| Formula | Symmetry | Functional | Shear modulus [GPa] | E [GPa] | measured |
|---|---|---|---|---|---|
| CaCo3V4O12 | Im-3 | DFT-r2SCAN | 105 | 271 | - |
| Pd3CuGa4 | R3 | DFT-r2SCAN | 56 | 149 | - |
| TlBiP2Se6 | P21/c | r2SCAN+rVV10 | 13 | 32 | - |
| AlSb | F-43m | r2SCAN+rVV10 | 32 | 81 | shear modulus = 33 GPa (polycrystal, 298 K), Young's modulus = 79.4 GPa (zincblende, isotropic polycrystal average) |
| X1-La2SiO5 | - | DFT-r2SCAN | 45 | 117 | - |
| Sc3IrZn2 | P-3m1 | DFT-r2SCAN | 60 | 152 | - |
| Zn3In2Te6 | R3 | r2SCAN+U | 19 | 48 | - |
| ZrTi4C5 | C2/m | DFT-r2SCAN | 181 | 438 | - |